DFT results

HSE06 on r²SCAN geometries gives Fe_Al substitutional defect at a 30° Shockley partial with Sb core in cubic AlSb [F-43m, #216] (Burgers vector 1/6⟨112⟩, line along ⟨110⟩, glide plane (111), core structure: glide set, with its core atoms paired along the line, one defect per 17.5 Å of line) (remark: not checked against measurements; includes the potential of a charged line, which depends on the cell) a transition level above the bulk valence band (0/-1, at the core) of 0.21 eV. r²SCAN gives substitutional Ru on the Si site at the 30° Shockley partial dislocation in cubic Si [Fd-3m, #227] (Burgers vector 1/6⟨112⟩, line along ⟨110⟩, glide plane (111), core structure: glide set, with its core atoms paired along the line, one defect per 15.4 Å of line) (remark: not checked against measurements) a transition level above the bulk valence band (0/-1, at the core) of 0.56 eV. HSE06 on r²SCAN geometries gives Al on Cd's site at the Te core of the Frank partial of interstitial type in cubic CdTe [F-43m, #216] (Burgers vector 1/3⟨111⟩, line along ⟨110⟩, fault plane (111), lowest core structure found, one defect per 18.5 Å of line) (remark: not checked against measurements; includes the potential of a charged line, which depends on the cell) a transition level above the bulk valence band (+1/-1, at the core) of 1.06 eV. HSE06 on r²SCAN geometries predicts that Fe on Ga's site at the Ga core of the Lomer edge dislocation in GaAs [F-43m] (Burgers vector 1/2⟨110⟩, line along ⟨110⟩, glide plane (001), core structure: 5/7 ring, one defect per 16.0 Å of line) (remark: not checked against measurements; includes the potential of a charged line, which depends on the cell; the crystal between the cell's cores is strongly sheared) has a transition level above the bulk valence band (0/-1, at the core) of 0.41 eV. r²SCAN predicts that In on P's site at the P core of the 90° Shockley partial in InP [F-43m] (Burgers vector 1/6⟨112⟩, line along ⟨110⟩, glide plane (111), core structure: glide set, with the double-period reconstruction, one defect per 16.7 Å of line) (remark: not checked against measurements) has a transition level above the bulk valence band (0/-1, at the core) of 0.66 eV, a transition level above the bulk valence band (-1/-2, at the core) of 0.88 eV, a transition level above the bulk valence band (+1/0, in the bulk) of 0.49 eV and a transition level above the bulk valence band (0/-1, in the bulk) of 0.75 eV. r²SCAN gives As on the Al sublattice at the As-terminated core of the 60° perfect dislocation in cubic AlAs [F-43m, #216] (Burgers vector 1/2⟨110⟩, line along ⟨110⟩, glide plane (111), core structure: glide set, with a 5/7 ring and a single period, one defect per 16.1 Å of line) (remark: not checked against measurements) a transition level above the bulk valence band (+2/+1, in the bulk) of 0.39 eV and a transition level above the bulk valence band (+1/0, in the bulk) of 0.87 eV. r²SCAN gives Ca substituting for Ga at a c-type threading screw dislocation (TSD) in hexagonal GaN [P6_3mc, #186] (Burgers vector [0001], line along [0001], lowest core structure found, one defect per 10.4 Å of line) (remark: not checked against measurements) a transition level above the bulk valence band (+1/0, at the core) of 1.11 eV, a transition level above the bulk valence band (0/-1, at the core) of 1.33 eV and a transition level above the bulk valence band (0/-1, in the bulk) of 0.14 eV. HSE06 on r²SCAN geometries gives H interstitial at the P-core Lomer dislocation in cubic GaP [F-43m, #216] (Burgers vector 1/2⟨110⟩, line along ⟨110⟩, glide plane (001), core structure: 5/7 ring, one defect per 15.4 Å of line) (remark: not checked against measurements; includes the potential of a charged line, which depends on the cell; the crystal between the cell's cores is strongly sheared) a transition level above the bulk valence band (+1/-1, at the core) of 0.81 eV. r²SCAN predicts that S substituting for C at the C-core Lomer edge dislocation in cubic SiC [F-43m, #216] (Burgers vector 1/2⟨110⟩, line along ⟨110⟩, glide plane (001), core structure: 5/7 ring, one defect per 12.3 Å of line) (remark: not checked against measurements; the crystal between the cell's cores is strongly sheared) has a transition level above the bulk valence band (+2/+1, at the core) of 1.50 eV and a transition level above the bulk valence band (+1/0, at the core) of 1.53 eV. r²SCAN gives B_Ga substitutional defect at a 90° Shockley partial with Sb core in cubic GaSb [F-43m, #216] (Burgers vector 1/6⟨112⟩, line along ⟨110⟩, glide plane (111), core structure: glide set, with the double-period reconstruction, one defect per 17.3 Å of line) (remark: not checked against measurements) a transition level above the bulk valence band (0/-2, at the core) of 0.19 eV.